Calculated properties

r²SCAN gives Al2V2Re2O15 (R-3) a magnetic moment per atom of 0.0 μ_B/atom.

VASP (PBEsol) gives a crystal of GaAs with zinc doping of 10^19.25 per cm³, thermally annealed at 475 °C following 875 °C growth at anion share 0.3 under hydrogen at 10^−1 bar a log10 p (cm^-3) of 19.25, a log₁₀(compensating charge density/cm⁻³) of 13.31, a log₁₀ of the solubility C_sol in cm⁻³ of 20.52 and a thermodynamic supersaturation of -0.627 eV.

r²SCAN gives V4ZnGe3 (I4/mcm) a maximum atomic magnetic moment μ_max of 1.51 μ_B, a spontaneous magnetization of 0.00 T, a magnitude of the spin polarization at the Fermi level of 0.0 % and an energy of the lowest non-ferromagnetic order relative to the ferromagnetic state of -88 meV per magnetic atom.

r2SCAN, of the electrons alone gives PbMg2I6 (P-3m1) a refractive index of 2.139 and a birefringence magnitude of 0.183.

GGA-PBEsol predicts that ErZrOs2 (P4/mmm) (remark: 4f levels left out) has a theoretical E_gap of 0.0 eV.

r2SCAN+rVV10 gives NaBaRhSi (P4/nmm) a magnetic moment per atom of 0.0 μ_B/atom.

r2SCAN+rVV10 predicts that ZrTeI (Pmn21) has a maximum atomic magnetic moment μ_max of 0.09 μ_B, a spontaneous magnetization of 0.01 T and a magnitude of the spin polarization at the Fermi level of 45 %.

HSE (33% exact exchange) with Kumagai-Oba correction gives GaAs–AlAs alloy (33% AlAs) doped with Be to 10^17.53 cm⁻³ and grown at 600 °C at anion share 0.42 an acceptor level above the valence band maximum of 0.0341 eV.

r2SCAN+rVV10 predicts that LiSr4N2I3 (R-3m) has an E_f of -1.3 eV/atom.

r²SCAN predicts that the point defect H_i in HfVCrGa4 (P4/nmm) has a binding energy of an extra hydrogen atom to the host lattice of -0.66 eV, an effective volume of one added hydrogen atom of 3.5 Å^3 and a Δμ_tot of the cell upon incorporation of a single H atom of 0.23 μ_B.

r²SCAN gives Na2ZrTeO6 (P21/c) an energy gain upon hole self-trapping of 0.62 eV and a single-particle level of the hole polaron measured from the VBM of 1.87 eV.

r²SCAN gives K13Mg(PO4)Te6 (R-3m) a magnetic moment per atom of 0.0 μ_B/atom.

r2SCAN+U predicts that La2CoGaO6 (R-3) has a magnetic moment per atom of 0.0 μ_B/atom.

r2SCAN+rVV10, against HSE06's band edges gives the point defect H_i in BaLuInO4 (Pnma) a donor level of interstitial hydrogen below the conduction-band minimum of 0.59 eV, an E_A − E_V of 3.81 eV and a depth of the defect's deepest level from the nearer band edge of 0.59 eV.

HSE06 gives LiCaH3 (P4/mbm) a theoretical minimum vertical gap between the valence and conduction bands of 3.56 eV.

r²SCAN gives a ZrIr4Pt2Al3(115) slab (P4/mmm) an electron work function of 5.0 eV.

r2SCAN+D4 predicts that AlOF (Pmmn) has an E_f of -3.5 eV/atom.

r²SCAN gives a Nd3Cu4Ge4(121) slab (Immm) (remark: on (121), nearest to Cu) a dissociative adsorption barrier of gas-phase H2 (r2SCAN) of 0.05 eV, a r²SCAN barrier height ΔE‡ for dissociating adsorbed H2 of 0.22 eV and a DFT-r2SCAN transition-state energy for bond cleavage in H2 of 0.05 eV.

r2SCAN+rVV10 predicts that K2PtBr6 (P4/mnc) has a density of 4.71 g cm⁻³, a decomposition energy (negative if stable) of -93 meV atom⁻¹ and a crystal binding energy relative to isolated atoms of 3.02 eV/atom. In the lab, K2PtBr6 (Fm-3m) shows a density of 4.66 g/cm³ (297 K).

r²SCAN gives ordered W0.25Mo1.75N3 (C2) a magnetic moment per atom of 0.0 μ_B/atom.

GGA-PBE gives Ir2ZnB2 (I4/mmm) a magnetic moment per atom of 0.0 μ_B/atom.

r²SCAN gives AgCdSb2O7 (Imma) a density of 7.03 g cm⁻³, a decomposition energy (negative if stable) of 9 meV atom⁻¹ and a crystal binding energy relative to isolated atoms of 3.92 eV/atom.

HSE06 gives RbTl(IO3)2 (R3m) a theoretical minimum vertical gap between the valence and conduction bands of 3.90 eV.

GGA-PBE gives LuTiRu2 (Fm-3m) a density of 10.71 g cm⁻³, a decomposition energy (negative if stable) of 66 meV atom⁻¹, a crystal binding energy relative to isolated atoms of 6.24 eV/atom and an electronic density of states at the Fermi level N(E_F) of 0.50 per eV per atom.